Calculated properties

reaction Ru(cymene)(chd)* → Ru(chd)* + cymene* on Ru(0001) precovered with 5.0 H per nm², 1.59 nm² cell, chd: 1,3-cyclohexadiene, cymene: p-cymene / rev-vdW-DF2 (remark: this method missed its lab check on clean surfaces' barriers; the search may have missed a lower arrangement of the layer; the clean surface's value is doubtful; DFT didn't follow the whole path) / ΔΔE_TS (covered − clean, each vs. gas phase) 0.08 eV
the reaction MoBr4* → MoBr3* + Br* on Mo(110) precovered with 14.3 Al per nm², 1.12 nm² cell / rev-vdW-DF2 (remark: this method missed its lab check on clean surfaces' barriers; the clean surface's value is doubtful) / ΔΔE_TS (covered − clean, each vs. gas phase) 2.79 eV
reaction Rh(acac)(cod)* → Rh(CH3C(O)CHC(CH2)O)(cod)* + H* on Rh(211) precovered with 11.2 B per nm², 1.78 nm² cell, acac: acetylacetonate, cod: 1,5-cyclooctadiene / rev-vdW-DF2 (remark: this method missed its lab check on clean surfaces' barriers; the surface itself rearranges; the clean surface was searched harder than the layer; it binds differently on the clean surface) / ΔΔE_TS (covered − clean, each vs. gas phase) 0.65 eV
reaction Ru(dmbd)(CO)3* → Ru(CH3C(CH2)C(CH2)CH2)(CO)3* + H* on Al-terminated RuAl(100) precovered with 1.2 dmbd per nm², 1.61 nm² cell, dmbd: 2,3-dimethylbutadiene / r²SCAN+rVV10//rev-vdW-DF2 (remark: the same calculation in rev-vdW-DF2 missed its lab check on clean surfaces' barriers; the barrier may be far too high, as the path may not begin at the reactant's lowest pose; it binds differently on the clean surface) / ΔΔE_TS (covered − clean, each vs. gas phase) 0.85 eV
elementary step MoF₅* → MoF₄* + F* on the Si termination of Mo₃Si(110) at 17.7 nm⁻² Mo precoverage, in-plane cell area 1.35 nm² / rev-vdW-DF2 (remark: this method missed its lab check on clean surfaces' barriers; the clean surface's value is doubtful; further bonds break past the saddle) / ΔΔE_TS (covered − clean, each vs. gas phase) -3.07 eV
the reaction Sc(MeCp)3* → Sc(MeCp)2* + (MeCp)* on Al/Sc-terminated Al3Sc(111) precovered with 15.3 Al per nm², 2.03 nm² cell / RPBE//rev-vdW-DF2 (remark: the barrier may be too high, as the path starts above the reactants' lowest state; only an estimate, as no saddle converged; the clean surface's value is doubtful) / ΔΔE_TS (covered − clean, each vs. gas phase) 0.33 eV
the reaction HCOOH* → COOH* + H* on Ir(111) precovered with 1.9 acac per nm², 1.61 nm² cell, acac: acetylacetonate / RPBE//rev-vdW-DF2 (remark: the clean surface's cell may differ in width) / ΔΔE_TS (covered − clean, each vs. gas phase) 0.15 eV
surface reaction Ti(CH₃)Cl₃(ad) → Ti(CH₂)Cl₃(ad) + H(ad) on the Si termination of C54-TiSi₂(111) in the presence of 10.3 preadsorbed Cl atoms per nm², in-plane cell area 1.36 nm² / r²SCAN+rVV10//rev-vdW-DF2 (remark: the same calculation in rev-vdW-DF2 missed its lab check on clean surfaces' barriers; the layer has a lower arrangement that the search missed; the surface itself rearranges; counts from the reactant's rearranged layer; the top may be too high, as its layer is in a higher form than the reactant's; may include a further rebuilding of the surface; the clean surface was searched harder than the layer; it binds differently on the clean surface) / ΔΔE_TS (covered − clean, each vs. gas phase) 1.71 eV
the reaction CH2N* → HCN* + H* on Al-terminated θ-CuAl2(001) precovered with 8.2 N per nm², 1.46 nm² cell / RPBE//rev-vdW-DF2 (remark: the layer has a lower arrangement that the search missed; the surface itself rearranges; the layer rearranges into a higher form than its reference, and a lower one may exist; the search may have missed a lower arrangement of the layer; may include a further rebuilding of the surface) / ΔΔE_TS (covered − clean, each vs. gas phase) -0.29 eV
the reaction NiCp(NO)* → Ni(NO)* + (Cp)* on Ni-terminated δ-Ni2Si(100) (axes b < a < c) precovered with 5.7 CH3 per nm², 1.05 nm² cell / r²SCAN+rVV10//rev-vdW-DF2 (remark: the same calculation in rev-vdW-DF2 missed its lab check on clean surfaces' barriers; the layer rearranges into a higher form than its reference, and a lower one may exist; the clean surface was searched harder than the layer; it binds differently on the clean surface) / ΔΔE_TS (covered − clean, each vs. gas phase) 1.97 eV
dissociation of adsorbed SiH₂I₂ into adsorbed SiHI₂ and adsorbed H on Si-terminated MnP-type RhSi(011) (axes b < a < c) precovered with 12.6 Si atoms/nm², in-plane cell area 1.58 nm² / r²SCAN+rVV10//rev-vdW-DF2 (remark: the same calculation in rev-vdW-DF2 missed its lab check on clean surfaces' barriers; the search may have missed a lower arrangement of the layer; it binds differently on the clean surface; the clean surface's value is doubtful) / ΔΔE_TS (covered − clean, each vs. gas phase) 0.44 eV
reaction Co(tmeda)Cl2* → Co(CH3N(CH2)CH2CH2N(CH3)CH3)Cl2* + H* on Co/Si-terminated CoSi(100) precovered with 5.1 CH3 per nm², 1.56 nm² cell, tmeda: tetramethylethylenediamine / rev-vdW-DF2 (remark: this method missed its lab check on clean surfaces' barriers; the barrier may be too low, as DFT didn't follow the whole path; the clean surface was searched harder than the layer; it binds differently on the clean surface) / ΔΔE_TS (covered − clean, each vs. gas phase) 2.24 eV